DFT results

* La2Pt3NiSi4 (No. 21), Ge_Si center (site 2 of 3), sublattice concentration 1/12: rev-vdW-DF2 electronic density of states near the Fermi level (within about 0.4 eV) 0.532 states/eV per atom
* O3-lithium titanium disulfide: DFT-r2SCAN electronic density of states near the Fermi level (within about 0.4 eV) 0.545 states/eV per atom
* Sc3RuCoAlGa3 (No. 174): DFT-r2SCAN electronic density of states near the Fermi level (within about 0.4 eV) 0.539 states/eV per atom, formation energy referenced to the P-6 phases of Sc3RuCoGa4 and Sc3RuCoAl4 33.95 meV per atom
* Ba2MgZn3Si4 (No. 115), Ga_Zn center (4-fold site), sublattice concentration 1/12: DFT-r2SCAN electronic density of states near the Fermi level (within about 0.4 eV) 0.215 states/eV per atom
* Fe3Ir (No. 123), Ir_Fe⁰ center (next to 4 Fe and 4 Ir), 32-atom host supercell: DFT-PBEsol electronic density of states near the Fermi level (within about 0.4 eV) 0.916 states/eV per atom, spin polarisation in the vicinity of the Fermi level -6.08 %, total magnetic moment per cell 66.49 Bohr magnetons, highest spin magnetic moment among all atomic sites 2.725 Bohr magnetons
* Sr3Cu2Fe2As4 (No. 164), v_Sr⁰ center (next to 6 As, 3 Cu and 3 Fe), 33-atom host supercell: DFT-PBEsol electronic density of states near the Fermi level (within about 0.4 eV) 0.561 states/eV per atom, spin polarisation in the vicinity of the Fermi level -36.12 %, total magnetic moment per cell 11.9 Bohr magnetons, highest spin magnetic moment among all atomic sites 2.019 Bohr magnetons
* ScOsGe (P-62m), Si substituting for Ge (next to 6 Os and 3 Sc), 1 in 9: LAK electronic density of states near the Fermi level (within about 0.4 eV) 0.218 states/eV per atom
* Ti3SiCN (P-3m1), O substituting for C, 1 in 8: SG4 electronic density of states near the Fermi level (within about 0.4 eV) 0.373 states/eV per atom